Calculated properties

r²SCAN+rVV10//rev-vdW-DF2 run on Al(CH2CHCH2)Cl2* → AlCl2* + CH2CHCH2* on Al-terminated Ni2Al3(10-11) (remark: this method puts whole depositions too far uphill) finished: reaction energy (each species adsorbed separately) = -0.14 eV
r²SCAN+rVV10 run on β-Si3N4(0001) with 6.0 OH and 6.0 NH per nm², etch step (*N)2(*NH)Si(OH) + H2O(g) + H2O(g) → (*N)2Si(OH)2···*NH2 + H2O(g) (H2O adding across the Si-N back bond (to *NH), with a second H2O as the proton's relay), 1.50 nm² cell (remark: not checked against measurements; the surface is metastable, as it has a lower form) finished: co-adsorption energy of both molecules before reaction (negative if bound) = -1.33 eV, reaction energy (from the separated reactants to the separated products) = 1.00 eV, reaction energy (from the separated reactants to the separated products, at the best site found) = 0.89 eV, reaction energy (from the separated reactants to the adsorbed products, before desorption) = 0.36 eV, desorption energy of the gaseous product = 0.65 eV
r²SCAN+rVV10//rev-vdW-DF2 run on MoBr4(ads) → MoBr3(ads) + Br(ads) on Mo(110) at a H precoverage of 10.7 nm⁻², supercell area of 1.12 nm² (remark: the same calculation in rev-vdW-DF2 missed its lab check on clean surfaces' barriers; it may split as it lands) finished: activation barrier from the adsorbed reactant = 0.74 eV
r²SCAN+rVV10 run on a-SiO2 (4.1 OH/nm²), reaction (O)2Al(OiPr)* + H2O → (O)2Al(OH)* + iPrOH (co-reactant's ligand exchange; following O-H* + AlMe2(OiPr) → O-AlMe(OiPr)* + CH4 and then O-H* + O-AlMe(OiPr)* → (O)2Al(OiPr)* + CH4; the grafted Al is bonded to two O, one OH and one Si of the surface), cell area 1.45 nm² (remark: this method missed its lab check on barriers; one patch of a glass that a learned potential made) finished: activation barrier (from the adsorbed state) = 0.37 eV, transition-state energy (relative to the separated reactants) = -0.91 eV, reverse barrier (from the adsorbed products) = 0.65 eV, overall barrier (largest rise from any state to a later one, desorption included) = 1.87 eV
rev-vdW-DF2 run on SiH3 adsorbed on Si-terminated tetragonal WSi2(112) precovered with 4.0 N(CH3)2 per nm², supercell area of 1.24 nm² finished: net Bader charge on the adsorbate = -0.08 e, work function change on adsorption = 0.16 eV, highest harmonic wavenumber of the adsorbate = 2161 cm-1
r²SCAN on HSE06 geometries run on ordered Hf0.5Zr0.5O2 (space group Pc, no. 7), Y_Hf, polar orthorhombic phase, Hf and Zr in alternate (001) planes, charge 0, spin 1/2, about C1 symmetry, nucleus: Zr with 7 O at 2.03 to 2.29 Å, 2.29 Å from the atom with the most spin (remark: a lower, rearranged state exists; the defect's images may have set the spin's place) finished: quadrupole coupling eQVzz/h of ⁹¹Zr = -34.9 MHz, net spin on the atom (in its Voronoi cell) = -0.006 electrons
DD-PBE0 run on interstitial oxygen in amorphous indium gallium zinc oxide (In:Ga:Zn = 5:1:3), site hosting a peroxo group at defect charge 0, one O neighboring Zn at 2.03 Å and In at 2.18 and 2.65 Å, its partner In at 2.10 and 2.16 Å, Fermi level at the bottom of the conduction band, with respect to 1/2 O2 (remark: a learned potential made the glass; not checked against measurements, and a related check on crystals missed; one site in one model) finished: formation energy (charge -2) = -1.00 eV
PBEsol ΔSCF on r²SCAN+rVV10 geometries run on clean (111) surface of iridium, C atom (bonded to 3 H and B, and to Ir of the surface; one of 3 alike) of intact adsorbed BMe3, 0.98 nm⁻² coverage (remark: its lab check passed, but had no case like this; at best metastable, as a reacted form is lower) finished: core-level C 1s binding energy (from the Fermi level, calibrated to one measured line) = 283.68 eV
HISS run on an O vacancy with added Cl near the interface of SiO2 on the polar faces of GaN, 0.7 Å into the amorphous SiO2 from interface 1, the Ga face, (0001), of GaN against SiO2 (remark: one site in one model; a metastable level in HSE06; the same calculation in HSE06 missed its lab check) finished: transition level above valence band of GaN (+1/0) = 3.51 eV
HISS run on missing oxygen atom near the interface of o-HfO2(100) on a-SiO2, 1.8 Å into the orthorhombic HfO2 from interface 1, total charge 0, reaction: the O vacancy + H2 → 2 H on its cations (remark: one path at one site in one model; an end point may not be fully relaxed; the path dips below its end; not checked against measurements) finished: energy of the final state relative to the neutral site alone and H2 in the gas = -1.18 eV
r²SCAN+rVV10 run on chlorine-passivated Si0.5Ge0.5(100)-2×1 surface with a single Cl bonded to every dimer atom, etch step (*Ge)GeCl3 → *GeCl + GeCl2(g) (GeCl2 leaving; once the site has reacted with 2 HCl), at the Ge initially bonded to Cl at 2.15, 2.15 and 2.16 Å and to Ge at 2.49 Å, breaking its 2.15 Å and 2.49 Å bonds, 1.22 nm² cell (remark: includes the strain of a crowded layer; its k-points omit Γ, so the gap may be too wide; one random arrangement of the alloy) finished: highest occupied level of the slab (before the step, relative to vacuum) = -6.39 eV, lowest unoccupied level of the slab (before the step, relative to vacuum) = -4.73 eV
PBEsol run on clean (-111) facet of m-HfO2, band of the symmetric N-C stretch of CH3 bonded to N (the lower in wavenumber of 2 such; one mode per cell) at the reacting site after the step SiMe2(NMe2)2 → SiMe2(NMe2)* + NMe2*, 1.3 nm² surface cell (remark: not checked against measurements; the product may have lower forms; rough, from few k-points) finished: infrared intensity (per cell, summed over both in-plane directions) = 120 km/mol
PBEsol on r²SCAN geometries run on tantalum carbide (space group Fm-3m, no. 225), Sc_Ta (remark: not checked against measurements) finished: solution energy (against bulk Sc and bulk Ta) = -0.97 eV
RPBE on r²SCAN geometries run on reconstructed a-Al2O3 surface with OH, further modified with 3.6 HCl per nm², recoil ejection of Cl from the surface, kick along the outward normal to the Cl atom, which has no covalent bonds to the surface and is outermost, 1.11 nm² cell at 0 K (remark: not checked against measurements; it's an ion on the surface but leaves neutral, so this includes moving an electron; a learned potential made the glass) finished: frozen-atom removal energy (to take neutral Cl far away with every atom frozen) = 5.10 eV
rev-vdW-DF2//r²SCAN+rVV10 run on α-AlF3(11-20) surface, reaction Al(NMe2)2* + F* → Al vacancy + AlF(NMe2)2(g) at a top Al atom (originally bonded to 5 F), 1.39 nm² supercell (remark: not checked against measurements; a state may be metastable) finished: desorption energy of the etch product = 3.86 eV
RPBE//rev-vdW-DF2 run on the reaction TiCpCl3* → TiCpCl2* + Cl* on Al-terminated γ-TiAl(110) precovered with 7.3 CH3 per nm², 1.37 nm² cell (remark: the surface itself rearranges; may include the slab's own magnetism; the layer rearranges into a lower form than its reference; counts from the reactant's rearranged layer; the reactant is unbound in this method, so this means little) finished: activation barrier from the adsorbed reactant = 1.65 eV